Computed values

Q: What does TASK on r²SCAN+rVV10 geometries give for a shorted capacitor of polar (Pca21) Hf0.5Zr0.5O2 (001) between Ta-ended TaN(111) electrodes (8 cation planes thick, ordered alloy, rock-salt TaN strained to fit the film, abrupt single-domain model, polarization counted from cubic fluorite, with 1/2 O added for each outermost cation at its top interface, polarized toward the top interface) (remark: the same calculation in HSE06 missed its lab check; an electrode reconstructed)?
A: The electron barrier Φ_e at the interface with negative bound polarization charge is 1.27 eV, the φ_Bn at the interface where P points from the film into the electrode is 1.36 eV, the hole barrier Φ_h at the interface with negative bound polarization charge is 4.08 eV and the hole barrier Φ_h at the interface with positive bound polarization charge is 4.00 eV.

Q: What does HSE06 band edges on the r²SCAN+rVV10 line-up give for a shorted capacitor of wurtzite Ga0.67Sc0.33N (0001) between C-ended TaC(111) electrodes (8 cation planes thick, ordered alloy with zigzag chains of the rarer cation, rock-salt TaC strained to fit the film, abrupt single-domain model) (remark: this method missed its lab check)?
A: The electron barrier Φ_e at the interface with negative bound polarization charge is 2.22 eV, the φ_Bn at the interface where P points from the film into the electrode is 2.55 eV, the hole barrier Φ_h at the interface with negative bound polarization charge is 2.12 eV and the hole barrier Φ_h at the interface with positive bound polarization charge is 1.79 eV.